Calculated properties

When trigonal Pb3S4Se2Sn3 in P3m1, No. 156 (-1% uniaxial strain along [11-20]) is calculated with PBEsol, the strain energy is 0.479 meV atom⁻¹ and the σ (uniaxial, tension positive) is -0.600 GPa.
We ran r²SCAN+rVV10 on trigonal HfNbS3Te in P3m1, No. 156 (-0.75% uniaxial strain along [1-100]) and found that its strain energy is 0.531 meV atom⁻¹ and its σ (uniaxial, tension positive) is -0.930 GPa.
We ran ADP (force field) on hexagonal Cu5Ta in P-62m, No. 189 (+1% uniaxial strain along [0001]) (remark: doubtful: it relaxed to a cell whose proportions differ from the given one's by over 8%) and found that its strain energy is 0.565 meV atom⁻¹ and its σ (uniaxial, tension positive) is 1.193 GPa.
When trigonal HgMg2S2Te in P3m1, No. 156 (+0.5% uniaxial strain along [0001]) is calculated with revTPSS, the strain energy is 0.114 meV atom⁻¹ and the σ (uniaxial, tension positive) is 0.275 GPa.
We ran Stillinger-Weber (force field) on Cd2Hg3S2Se3 in Cm (-2.4% biaxial strain in the (100) plane) and found that its strain energy is 9.876 meV atom⁻¹ and its average in-plane stress (σxx + σyy)/2 (tensile > 0) is -2.501 GPa.
We ran MACE-MPA-0 (machine-learned potential) on cubic Cl6CsNaRbY in F-43m, No. 216 (-0.8% biaxial strain in the (001) plane) and found that its strain energy is 0.572 meV atom⁻¹ and its average in-plane stress (σxx + σyy)/2 (tensile > 0) is -0.367 GPa.
We ran PBEsol on tetragonal CdCu2GeTe4 in I-42m, No. 121 (+4.5% shear strain between [110] and [001]) and found that its strain energy is 4.978 meV atom⁻¹ and its stress in shear is 1.280 GPa.
When tetragonal In2MgN4Si in I-42m, No. 121 (+1.6% biaxial strain in the (001) plane) is calculated with MACE-MPA-0+D3(BJ) (machine-learned potential), the strain energy is 3.173 meV atom⁻¹ and the average in-plane stress (σxx + σyy)/2 (tensile > 0) is 2.394 GPa.
When InGaSSe in R3m (+1.6% biaxial strain in the (0001) plane, other dimensions held) is calculated with r²SCAN+D3(BJ), the strain energy is 4.542 meV atom⁻¹ and the average in-plane stress (σxx + σyy)/2 (tensile > 0) is 1.732 GPa.
When tetragonal H4K2Ni in I4/mmm, No. 139 (+2.25% shear strain between [001] and [100]) is calculated with PBEsol, the strain energy is 0.210 meV atom⁻¹ and the stress in shear is 0.179 GPa.
When Al5BNP3As2 in Pm (+2% biaxial strain in the (100) plane, other dimensions held) is calculated with r²SCAN, the strain energy is 9.945 meV atom⁻¹ and the average in-plane stress (σxx + σyy)/2 (tensile > 0) is 4.354 GPa.
When hexagonal Be2Hf in P6/mmm, No. 191 (+0.75% uniaxial strain along [11-20]) is calculated with PET-MAD-S 1.6 (machine-learned potential), the strain energy is 0.376 meV atom⁻¹ and the σ (uniaxial, tension positive) is 1.271 GPa.
When rhombohedral Co3NiPt in R3m, No. 160 (+0.75% uniaxial strain along [010]) is calculated with PET-OMat-S (machine-learned potential), the strain energy is 0.619 meV atom⁻¹ and the σ (uniaxial, tension positive) is 2.109 GPa.
We ran PBEsol on monoclinic CaGa4O7 in C2/c, No. 15 (+1.5% shear strain between [100] and [010]) and found that its strain energy is 0.195 meV atom⁻¹ and its stress in shear is 0.307 GPa.
When tetragonal Ge3Se2SnTe2 in P4mm, No. 99 (+1.6% uniaxial strain along [110]) is calculated with PET-OMat-S (machine-learned potential), the strain energy is 2.221 meV atom⁻¹ and the σ (uniaxial, tension positive) is 1.650 GPa.
We ran PET-OMat-S (machine-learned potential) on trigonal MgPbSnTe3 in P3m1, No. 156 (+1.5% uniaxial strain along [0001]) and found that its strain energy is 0.856 meV atom⁻¹ and its σ (uniaxial, tension positive) is 0.577 GPa.